First-principles data

crystal; symmetry; case; functional; result
Re2TaS5Se; -; freestanding sheet, uniaxially strained in-plane by +2.4%, normal to a shortest lattice vector; SevenNet-l3i5 (machine-learned potential); "strain energy 4.005 meV per atom; uniaxial stress (tension positive) 1.806 N/m"
greenockite (cadmium sulfide); -; +2% [11-20] uniaxial strain; PET-MAD-S 1.6 (machine-learned potential); "strain energy 1.309 meV per atom; axial stress under uniaxial loading (tensile positive) 0.876 GPa"
ScY2LaO6; R3; -2% [11-20] uniaxial strain; PBE; "strain energy 3.187 meV per atom; axial stress under uniaxial loading (tensile positive) -3.399 GPa"
AlCr4CuTe8; F-43m; +2.4% [110] uniaxial strain; MACE-MPA-0 (machine-learned potential); "strain energy 2.554 meV per atom; axial stress under uniaxial loading (tensile positive) 1.331 GPa"
diamond (carbon); -; (001) plane strained biaxially by +2%, remaining dimensions unchanged; LDA; "strain energy 15.95 meV per atom; mean in-plane stress (negative in compression) 22.21 GPa"
AlBNP; P-6m2; -1.5% [11-20] uniaxial strain; LDA; "strain energy 3.924 meV per atom; axial stress under uniaxial loading (tensile positive) -5.946 GPa"
ZnHgSe2; P3m1; (10-10)-plane biaxial strain: +0.8%; LDA; "strain energy 0.897 meV per atom; mean in-plane stress (negative in compression) 0.728 GPa"
cubic CsPbF3; Pm-3m; +0.75% biaxial strain in the (001) plane; LDA; "strain energy 1.025 meV per atom; mean in-plane stress (negative in compression) 0.987 GPa"